Computed values

PBE predicts that a neutral Li vacancy in LiInO2 (I41/amd) (under +1.2% of biaxial strain in the (001) plane, 32-atom cell, from the pure elements) (remark: doubtful: it includes the strain energy of another functional's geometry) has an energy of formation of 4.60 eV.